Formula; System; Functional; Remark; Result
hydroxylated α-cristobalite SiO₂(101) with 4.9 single silanols per nm²; reaction O-H* + Hf(MeCp)2Me(OMe) → O-Hf(MeCp)2(OMe)* + CH4 (first ligand exchange), 1.63 nm² cell; ωB97M-V//r²SCAN+rVV10; "r2SCAN+rVV10 missed its lab check on barriers; a higher saddle may lie on the way"; "barrier height referenced to the adsorbed state 1.15 eV; ΔE‡ measured from the infinitely separated reactants -0.10 eV; ΔE‡_rev (adsorbed products) 2.53 eV; overall energy barrier including desorption (largest rise from any state to a later one) 1.15 eV"
a-Ta₂O₅ (4.7 OH/nm²); reaction RuCpEt(CO)2 → Ru(C5H5)Et(CO)* + CO (RuCpEt(CO)2 = dicarbonyl(cyclopentadienyl)(ethyl)ruthenium), 1.27 nm² cell; rev-vdW-DF2//r²SCAN+rVV10; "r2SCAN+rVV10 missed its lab check on barriers; one patch of a glass that a learned potential made; the saddle may be that of another motion; the slab has a lower form"; "surface reaction barrier starting from the adsorbed state 2.28 eV; transition-state level, with the zero of energy at the separated reactants 1.29 eV"